DFT results

formula; symmetry; case; functional; remark; work function [eV]
HfNbMn2; No. 225; (110) surface, d_slab = 8.7 Å; r2SCAN; doubtful; 4.44
Mg2ScZn; No. 99; (110) surface, d_slab = 8.9 Å; LDA; -; 3.79
CaMgPt2Al; I-4m2; (100) surface, 12.3 Å film; r2SCAN+D3(BJ); -; 3.64
TiV6Mn2; No. 12; (100) surface, d_slab = 4.4 Å; r2SCAN; doubtful; 3.61